At the DD-RSH-CAM level, a Pb atom occupying a Si lattice site in zircon-type hafnium silicate (remark: this charge state isn't settled) shows a d_min(Pb–O), q = -2 of 2.13 Å and a displacement of Pb from the lattice site in charge state -2 of 0.59 Å.
According to hybrid DFT (HSE06), Pb on Nb's site in ferroelectric LiNbO3 [R3c] (remark: this charge state isn't settled) has a d_min(Pb–O), q = -3 of 2.29 Å and a displacement of Pb from the lattice site in charge state -3 of 0.13 Å.